DFT results

According to ωB97M-V//ωB97X-D3(BJ), gaseous WCl5(OiPr) (name: pentachloro(isopropoxo)tungsten) (remark: not checked against measurements) has a vertical ionization energy of 10.60 eV. According to RPBE//r2SCAN+rVV10, the etch step *PtCl + *Cl → PtCl2(g) (the Pt is an adatom, and takes Cl from the terrace) on Pt(111) with 3.7 Cl per nm² on its terrace (1.07 nm² cell) (remark: not checked against measurements; a higher saddle may lie on the way; its electronic state is in doubt; the open-shell product is less sure; the saddle may be that of another motion) has an E$_{a}$,overall (largest rise from any state to a later one, incl. desorption) of 1.40 eV. At the DD-PBE0 level, oxygen interstitial (O_i) in amorphous Ga-Zn oxide with Ga:Zn = 2:1 (site relaxing to a peroxide at q = 0, first O: d(O–Ga) = 1.86, 1.92 Å, second O: d(O–Ga) = 2.04 Å, d(O–Zn) = 2.11 Å) (remark: a learned potential made the glass; not checked against measurements, and a related check on crystals missed; one site in one model) shows a transition level (0/2−) below E$_{c}$ of 2.36 eV and a transition level (0/2−) above E$_{v}$ of 1.73 eV. According to r2SCAN+rVV10, the reaction PH3(g) → PH2* + H* (dissociative adsorption) at the two atoms of one dimer (bare As and bare As) on bare c(4×4)β-reconstructed GaAs(001) surface (middle dimer in its block, cell area 1.28 nm²) (remark: other bonds change too) has a P-As internuclear distance across the new bond in the optimized product structure of 2.42 Å and a H-As internuclear distance across the new bond in the optimized product structure of 1.51 Å. According to ωB97M-V//ωB97X-D3(BJ), gaseous FeH (name: iron monohydride) has a multiplicity of the electronic ground state of 4. According to r2SCAN on HSE06 geometries, Mg on Si's site in 4H-SiC in P63mc (4H polytype, charge +1, spin 3/2, on the quasi-cubic site of Si, about C3v symmetry, nucleus: C with 3 Si at 1.86 Å and 1 Mg at 2.16 Å, with the most spin, mean of 4 alike) has a local spin population from Voronoi analysis of 0.426 electrons. At the RPBE//r2SCAN+rVV10 level, the reaction O(surface) + 1/2 S2(g) → S(surface) + 1/2 O2(g) on HfO$_{2}$($\bar{1}$11) (monoclinic, initially bare) after O → S substitution at 5.3 nm⁻² (periodic surface cell, 1.31 nm² in area) (remark: not checked against measurements) shows a mean ΔE$_{rxn}$ from zero up to this coverage of 1.89 eV. At the r2SCAN on PBEsol geometries level, W$_{65}$P$_{35}$ (amorphous) (structure obtained by quenching the liquid) (remark: a learned potential made the glass) shows a DOS at E$_{F}$ of 0.51 states/(eV atom). At the PBEsol + Boltzmann transport with a constant mean free path level, HfCuSi2 in P4/nmm (r2SCAN structure) (remark: the same calculation in r2SCAN missed its lab check) shows a weak-field ordinary Hall coefficient at 295 K with the magnetic field along the a axis of 6.12 ×10⁻¹⁰ m³/C, a weak-field ordinary Hall constant at 295 K for a c-axis field (positive if hole-like) of 1.37 ×10⁻¹⁰ m³/C and a low-field ordinary Hall constant at 295 K, averaged over field directions (positive if hole-like) of 4.54 ×10⁻¹⁰ m³/C. At the PBEsol on r2SCAN+rVV10 geometries level, a (111)-cut slab of cubic ZrO$_{2}$ (P$\bar{4}$3m) with 5 cationic layers and vacuum on both sides (at -1.5% biaxial strain, bare, held to its symmetry) (remark: not checked against measurements) shows a bulk energy change from the unstrained monoclinic (P21/c) phase to the parent crystal at the slab's strain of 107.3 meV per cation. According to HSE06 on r2SCAN geometries, an O atom (bonded to 2 In and 2 Zn; 3.18 Å from the defect) at an O vacancy holding one H (charge -1; as H on metal; the missing O was bonded to 4 In; nearest metals In at 1.9 Å, In at 2.2 Å, In at 2.3 Å, In at 2.7 Å and Zn at 2.9 Å) in amorphous In-Zn oxide (In:Zn = 1:2) (remark: such values missed their lab check; a learned potential made the glass; it may ionize in a larger cell; metals trap two of the electrons, and in HSE06 such forms are almost never as stable as charge +1; the sign means little, as η is near 1) has a C_Q(¹⁷O) of 2.04 MHz. At the HSE06 on r2SCAN+rVV10 geometries level, perovskite SrCeO$_{3}$ shows a calculated band gap of 4.2 eV. At the r2SCAN with HSE06 band edges + a hydrogenic model with r2SCAN's band mass level, a phosphorus-for-titanium substitution in tetragonal BaTiO$_{3}$ in P4mm, No. 99 (remark: the perfect host is probably unstable at 0 K; the host's gap is unsure; this method missed its lab check) shows a donor level (1+/0) above E$_{v}$ of 3.31 eV and a donor level (1+/0) below E$_{c}$ of 0.00 eV. According to rev-vdW-DF2, the reaction Rh(acac)3(g) + 9 HCHO(g) → Rh(s) + 9/2 C2H4(g) + 15 CO(g) + 21/2 H2(g) (acac: acetylacetonate) (remark: this method missed its lab check, putting depositions too far uphill) has an electronic energy of reaction of 14.12 eV, a reaction Gibbs energy at 200 °C with all gaseous species at partial pressures of 1 bar of -2.14 eV, a reaction Gibbs energy at 300 °C with all gaseous species at partial pressures of 1 bar of -4.98 eV and a reaction Gibbs energy at 400 °C with all gaseous species at partial pressures of 1 bar of -7.81 eV. According to r2SCAN+rVV10, the reaction N-H* + HfCp(NMe2)3 → N-Hf(C5H5)(NMe2)2* + HNMe2 (HfCp(NMe2)3 = (cyclopentadienyl)tris(dimethylamido)hafnium) on a-Si$_{2}$N$_{2}$O surface with 1.7 NH$_{2}$ nm⁻², 3.4 OH nm⁻² and 3.4 NH nm⁻² (1.18 nm² of surface per supercell) (remark: one patch of a glass that a learned potential made; the slab has a lower form) has a Bader charge of the reacting H atom at the transition state of 0.48 e and a Bader charge of the reacting Hf atom at the transition state of 2.39 e. At the B2GP-PLYP-D3(BJ)//ωB97X-D3(BJ) level, the gas-phase dissociative electron attachment e⁻ + ZnF(acac) → Zn(acac)⁻ + F (acac: acetylacetonato) (remark: not checked against measurements) shows a thermochemical onset at 0 K of 3.97 eV. At the DFT-r2SCAN level, an O vacancy holding one H in amorphous InGaZnO4 of low density (5.24 g/cm³) (charge 0, with H bonded to Ga at 1.59 Å, and 2.83 Å from the nearest O) (remark: a learned potential made the glass) shows a Bader net charge on hydrogen of -0.43 e. At the DFT-r2SCAN level, palladium on a lattice site in Ge (neutral charge state) (remark: rough, as its electronic state depends on the k-points; rough, as its distortion may be an artifact of one k-point) shows a shortest Pd–Ge interatomic distance of 2.39 Å, a d(Pd–Ge) for the 2nd closest Ge atom of 2.39 Å and a Pd–Ge distance (3rd to 4th nearest Ge atoms) of 2.41 Å. At the CCSD(T)//ωB97X-D3(BJ) level, the gas-phase dissociative electron attachment e⁻ + GeHMe → GeH⁻ + CH3 (remark: not checked against measurements) shows a thermochemical onset at 0 K of 1.52 eV. According to ωB97M-V//PBE0-D3(BJ), the gas-phase reaction In(thd) → In + thd (thd: 2,2,6,6-tetramethyl-3,5-heptanedionato) (remark: not checked against measurements; spin-orbit coupling is treated only roughly) has a ΔH$_{diss}$(298 K) of the bond of 381.4 kJ/mol, a Gibbs free energy of reaction at 298 K and 1 bar of 335 kJ/mol, a Gibbs free energy of reaction at 500 K and 1 bar of 302 kJ/mol and a Gibbs free energy of reaction at 700 K and 1 bar of 270 kJ/mol. At the DFT-r2SCAN level, a Zn atom (bonded to 5 O at 1.88 to 2.42 Å) in amorphous Ga-Zn oxide (Ga:Zn = 1:2) (defect-free, quenched sample 1) (remark: such values missed their lab check; a learned potential made the glass) shows a ⁶⁷Zn NMR quadrupolar coupling parameter C_Q of -32.5 MHz and a quadrupolar asymmetry of 0.50. At the ωB97M-V//PBE0-D3(BJ) level, gaseous NiCl2(NH3) shows a relative energy of the broken-symmetry singlet (triplet = 0) of 46.6 kJ/mol. At the ωB97M-V//ωB97X-D3(BJ) level, the gas-phase reaction between WO2Cl2 and BH3 yielding the addition product WH(O)(BH2O)Cl2 shows an Eckart κ(T) for the highest transition state at T = 100 °C of 1, an Eckart κ(T) for the highest transition state at T = 200 °C of 1, an Eckart κ(T) for the highest transition state at T = 300 °C of 1 and an Eckart κ(T) for the highest transition state at T = 400 °C of 1. According to harmonic transition-state theory on RPBE//rev-vdW-DF2, the decomposition of adsorbed CH$_{3}$NH$_{2}$ to adsorbed CH$_{2}$NH$_{2}$ and adsorbed H on the silicon-terminated (10$\bar{1}$1) face of hexagonal MoSi$_{2}$ (remark: the surface itself rearranges) has a log10 of the reverse rate constant in s⁻¹ at 300 °C, per site at unit coverages of 1.2.